DFT results

When AcF₂I [P3̄m1] is calculated with r²SCAN+rVV10, the ⟨q_Bader⟩(Ac) is 2.36 e, the ⟨q_Bader⟩(I) is -0.68 e and the ⟨q_Bader⟩(F) is -0.84 e.
When TaTe2 [R-3m] is calculated with r²SCAN+rVV10, the ⟨q_Bader⟩(Ta) is 1.31 e and the ⟨q_Bader⟩(Te) is -0.66 e.
We ran r2SCAN on La₃OP₂ [Pnma] and found that its ⟨q_Bader⟩(La) is 1.69 e, its ⟨q_Bader⟩(P) is -1.85 e and its ⟨q_Bader⟩(O) is -1.37 e.
When Mo₄Ta₅W [P4/mmm] is calculated with r2SCAN, the ⟨q_Bader⟩(Ta) is 0.59 e, the ⟨q_Bader⟩(W) is -0.73 e and the ⟨q_Bader⟩(Mo) is -0.56 e.
We ran r2SCAN on EuNaO₉P₃ [P1̄] and found that its ⟨q_Bader⟩(Na) is 0.90 e, its ⟨q_Bader⟩(Eu) is 1.69 e, its ⟨q_Bader⟩(P) is 3.87 e and its ⟨q_Bader⟩(O) is -1.58 e.
When AuTiZn₄ [P6/mmm] is calculated with r2SCAN, the ⟨q_Bader⟩(Ti) is 1.32 e, the ⟨q_Bader⟩(Au) is -0.97 e and the ⟨q_Bader⟩(Zn) is -0.09 e.
We ran r2SCAN on B₂NbRu₅Y₂ [P4/mbm] and found that its ⟨q_Bader⟩(Y) is 1.62 e, its ⟨q_Bader⟩(Nb) is 1.10 e, its ⟨q_Bader⟩(Ru) is -0.72 e and its ⟨q_Bader⟩(B) is -0.38 e.
We ran r²SCAN+rVV10 on Br₃ClGe₂ [C2/m] and found that its ⟨q_Bader⟩(Ge) is 1.04 e, its ⟨q_Bader⟩(Br) is -0.49 e and its ⟨q_Bader⟩(Cl) is -0.59 e.
When Br₃Ge₂I [C2/m] is calculated with r²SCAN+rVV10, the ⟨q_Bader⟩(Ge) is 0.93 e, the ⟨q_Bader⟩(I) is -0.35 e and the ⟨q_Bader⟩(Br) is -0.51 e.
We ran r2SCAN on Ag₂GaMg₈ [Immm] and found that its ⟨q_Bader⟩(Mg) is 1.39 e, its ⟨q_Bader⟩(Ag) is -3.91 e and its ⟨q_Bader⟩(Ga) is -3.29 e.
We ran r2SCAN on MgPd₄ [I4/m] and found that its ⟨q_Bader⟩(Mg) is 1.61 e and its ⟨q_Bader⟩(Pd) is -0.40 e.
When Ag₂Zn₄Zr₃ [P3̄m1] is calculated with r2SCAN, the ⟨q_Bader⟩(Zr) is 1.17 e, the ⟨q_Bader⟩(Ag) is -0.54 e and the ⟨q_Bader⟩(Zn) is -0.61 e.
When Cl₆Cs₂Pa [P3̄m1] is calculated with r²SCAN+rVV10, the ⟨q_Bader⟩(Cs) is 0.88 e, the ⟨q_Bader⟩(Pa) is 2.48 e and the ⟨q_Bader⟩(Cl) is -0.71 e.
When Zr4Mo3 [P6/mmm] is calculated with r2SCAN, the ⟨q_Bader⟩(Zr) is 0.72 e and the ⟨q_Bader⟩(Mo) is -0.96 e.
We ran r2SCAN on Hf4C2PS [P-6m2] and found that its ⟨q_Bader⟩(Hf) is 1.88 e, its ⟨q_Bader⟩(C) is -2.24 e, its ⟨q_Bader⟩(P) is -1.62 e and its ⟨q_Bader⟩(S) is -1.43 e.
When Fe₂MgO₅ [Cmcm] is calculated with r²SCAN+U, the ⟨q_Bader⟩(Mg) is 1.76 e, the ⟨q_Bader⟩(Fe) is 1.96 e and the ⟨q_Bader⟩(O) is -1.14 e.